* CsMnNiCl6 (P312): PBEsol+DMFT largest lasting moment of a d shell in the paramagnet 4.019 μB, largest instantaneous moment of a d shell 4.101 μB